RPBE//rev-vdW-DF2 gives Al(C2H5)2F* dissociation to Al(C2H5)2* + F* on the RhAl(110) surface exposing both Al and Rh (remark: the top lies below the separated reactants or products) an activation barrier relative to the adsorbed reactant of 0.55 eV and a TS energy vs. gas-phase reactant of -0.10 eV. r²SCAN+rVV10//rev-vdW-DF2 predicts that RhCl2* → RhCl* + Cl* on Rh(211) precovered with 3.7 Cl/nm² (slab area 1.07 × 10⁻¹⁴ cm² per cell) (remark: the same calculation in rev-vdW-DF2 missed its lab check on clean surfaces' barriers; the slab's lower magnetic state isn't used) has an activation barrier relative to the adsorbed reactant of 0.27 eV, a reverse Ea relative to isolated adsorbed products of 0.29 eV and a ΔETS relative to the clean surface (gas-phase reference for both) of 0.71 eV. optB88-vdW//rev-vdW-DF2 predicts that the reaction cyclo[CH2CH2CHCHCH]* → CpH* + H* on Si-terminated TiSi(210) (axes b < c < a) (remark: the same calculation in rev-vdW-DF2 missed its lab check) has an activation barrier relative to the adsorbed reactant of 0.75 eV. rev-vdW-DF2 gives splitting of SiClCH3* into co-products CH3* and SiCl* on the (111) face of copper (remark: this method missed its lab check) an activation barrier relative to the adsorbed reactant of 1.22 eV. optB88-vdW//rev-vdW-DF2 gives the reaction Ti(cyclo[CCHCHCHCH])* → Ti* + cyclo[CCHCHCHCH]* on Al-terminated γ-TiAl(110) (remark: the same calculation in rev-vdW-DF2 missed its lab check) an activation barrier relative to the adsorbed reactant of 2.11 eV. RPBE//rev-vdW-DF2 gives CH3CCCCH2* dissociation to CH2CCCCH2* + H* on the CoSi2(110) surface exposing both Co and Si an activation barrier relative to the adsorbed reactant of 1.02 eV. rev-vdW-DF2 predicts that splitting of Co(CO)(NO)* into co-products Co(CO)* and NO* on the (0001) face of cobalt (remark: this method missed its lab check; a ligand is bound by another atom than usual) has an activation barrier relative to the adsorbed reactant of 0.40 eV. optB88-vdW//rev-vdW-DF2 gives CO2* → CO* + O* on the Si-terminated (10-11) surface of hexagonal MoSi2 (remark: the same calculation in rev-vdW-DF2 missed its lab check) an activation barrier relative to the adsorbed reactant of 0.27 eV and a TS energy vs. gas-phase reactant of -0.34 eV. optB88-vdW//rev-vdW-DF2 gives the reaction Hf(HN(CH3)2)(N(CH3)2)(NH)* → Hf(N(CH3)2)(NH)* + HN(CH3)2* on Hf/N-terminated HfN(100) (remark: the same calculation in rev-vdW-DF2 missed its lab check; the program warned about an electronic state) an activation barrier relative to the adsorbed reactant of 0.77 eV. rev-vdW-DF2 gives the reaction Ru(Me-amd)2(CO)* → Ru(Me-amd)(CO)* + Me-amd* on Ru/Si-terminated CsCl-type RuSi(110) (Me-amd: N,N'-dimethylacetamidinate) (remark: this method missed its lab check) an activation barrier relative to the adsorbed reactant of 0.62 eV. RPBE//rev-vdW-DF2 predicts that the Ti(HBr)(NH)Br3* fragmentation step giving Ti(NH)Br3* + HBr* on a TiN(100) slab with an N/Ti mixed termination (remark: freeing the products takes more than this barrier; a reactant or product has no intact minimum; the top lies below the separated reactants or products) has an activation barrier relative to the adsorbed reactant of -0.06 eV. r²SCAN+rVV10//rev-vdW-DF2 predicts that BH3* → BH2* + H* on Mo(110) precovered with 2.9 (CH3)3CN/nm² (slab area 1.75 × 10⁻¹⁴ cm² per cell) (remark: the same calculation in rev-vdW-DF2 missed its lab check on clean surfaces' barriers; the barrier may be too high, as the path starts above the reactants' lowest state) has an activation barrier relative to the adsorbed reactant of 0.45 eV and a reverse Ea relative to isolated adsorbed products of 0.79 eV. RPBE//rev-vdW-DF2 gives the reaction CH2CHCCH* → CH2CHCC* + H* on Si-terminated PtSi(011) (axes b < a < c) an activation barrier relative to the adsorbed reactant of 2.18 eV and a TS energy vs. gas-phase reactant of 0.07 eV. optB88-vdW//rev-vdW-DF2 predicts that the Ta(CH3)2NCl2(a) → Ta(CH3)2Cl2(a) + N(a) step on an ε-TaN(10-11) slab terminated by N (remark: the same calculation in rev-vdW-DF2 missed its lab check; a lower path, on which other bonds change too, may exist; the barrier may be too low, as DFT didn't follow the whole path) has an activation barrier relative to the adsorbed reactant of 1.50 eV. r²SCAN+rVV10//rev-vdW-DF2 predicts that the dissociation of adsorbed HN(CH3)2 into adsorbed CH3NHCH2 and H on W(110) (remark: the same calculation in rev-vdW-DF2 missed its lab check) has an activation barrier relative to the adsorbed reactant of 0.59 eV and a TS energy vs. gas-phase reactant of -0.97 eV. rev-vdW-DF2 predicts that the reaction IrCl(CO)2* → Ir(CO)2* + Cl* on Ir(111) (remark: this method missed its lab check) has an activation barrier relative to the adsorbed reactant of 0.33 eV. optB88-vdW//rev-vdW-DF2 predicts that the reaction Ni(dmap)* → Ni(CH3N(CH3)CHCH(CH3)O)* + H* on Si-terminated NiSi2(111) (dmap: 1-dimethylamino-2-propoxide) (remark: the same calculation in rev-vdW-DF2 missed its lab check; the barrier may be too low, as DFT didn't follow the whole path) has an activation barrier relative to the adsorbed reactant of 1.91 eV. optB88-vdW//rev-vdW-DF2 gives HCO* dissociation to CO* + H* on the IrAl(110) surface exposing both Al and Ir (remark: the same calculation in rev-vdW-DF2 missed its lab check) an activation barrier relative to the adsorbed reactant of 0.87 eV. RPBE//rev-vdW-DF2 predicts that the reaction Al(MeCp)I2* → AlI2* + (MeCp)* on Al/Sc-terminated Al3Sc(111) has an activation barrier relative to the adsorbed reactant of 0.14 eV and a TS energy vs. gas-phase reactant of -0.67 eV. r²SCAN+rVV10//rev-vdW-DF2 predicts that the reaction Al(Cp)* → Al* + (Cp)* on Al-terminated Al3Ta(110) (remark: the same calculation in rev-vdW-DF2 missed its lab check) has an activation barrier relative to the adsorbed reactant of 0.41 eV and a TS energy vs. gas-phase reactant of -1.25 eV. r²SCAN+rVV10//rev-vdW-DF2 predicts that the reaction SiIN(CH3)2* → N(CH3)2* + SiI* on Si/Ti-terminated C54-TiSi2(131) (axes a < b < c) (remark: the same calculation in rev-vdW-DF2 missed its lab check; a bond is so stretched that an adsorbate may be little more than its pieces; the barrier may be far too high, as the path may not begin at the reactant's lowest pose) has an activation barrier relative to the adsorbed reactant of 2.10 eV. optB88-vdW//rev-vdW-DF2 gives the surface reaction CH2C_ads → CH2_ads + C_ads over Ru(10-15) (remark: the same calculation in rev-vdW-DF2 missed its lab check) an activation barrier relative to the adsorbed reactant of 1.30 eV. r²SCAN+rVV10//rev-vdW-DF2 gives the reaction CHCHCHC* → CHCHC* + CH* on Al-terminated RuAl(100) (remark: the same calculation in rev-vdW-DF2 missed its lab check) an activation barrier relative to the adsorbed reactant of 1.41 eV. r²SCAN+rVV10//rev-vdW-DF2 gives CC(O)CC(CF2)O(ads) → CCCC(CF2)O(ads) + O(ads) on Al-terminated θ-phase CuAl2(001) (remark: the same calculation in rev-vdW-DF2 missed its lab check; the surface itself rearranges; only an estimate, as no saddle converged) an activation barrier relative to the adsorbed reactant of 0.66 eV.